Computed values

[r²SCAN+rVV10//rev-vdW-DF2] the reaction Ru(C2H5)Cp(CO)2* → Ru(C2H5)(CO)2* + (Cp)* on Ru(10-15) (remark: this method puts whole depositions too far uphill): energy of reaction with all species adsorbed separately = -2.11 eV
[RPBE//rev-vdW-DF2] reaction MoF* → Mo* + F* on Mo(110) precovered with 10.7 F per nm², 1.12 nm² cell (remark: this method puts whole depositions too far uphill; the layer rearranges into a higher form than its reference, and a lower one may exist; the layer has a lower arrangement that the search missed): energy of reaction with all species adsorbed separately = 0.27 eV